Calculated properties

MgB7 (001) grown on MoSe2 (0001)
functional: r2SCAN+rVV10 with HSE06 band edges
VBM of MgB7 relative to MoSe2: -0.0658 eV
CBM of MgB7 relative to MoSe2: 0.686 eV

tetragonal PbTiO3 (100) grown on In6S7 (100), lattice match 2
functional: r2SCAN+rVV10 with HSE06 band edges
VBM of PbTiO3 relative to In6S7: -1.54 eV
CBM of PbTiO3 relative to In6S7: 0.608 eV